## zinc oxide (ZnO) (P6_3mc, No. 186), wurtzite structure, in uniaxial strain normal to (11-20), lateral lattice held
DFT-r2SCAN results
remark: not checked against measurements; in r2SCAN an instability sets in before the peak
ideal strength in uniaxial strain (first peak of the true stress): 27.6 GPa
engineering tensile strain at the peak stress: 24 %
ratio of the ideal strength to the longitudinal modulus: 0.130